When Ag2PdNiO4 [P2/m, monoclinic] is calculated with PET-OMAD-S (machine-learned potential) (remark: doubtful: the cell and its end members may not have kept one structure), the formation energy referenced to the P2/m phases of PdAgO2 and NiAgO2 is 31.10 meV/atom.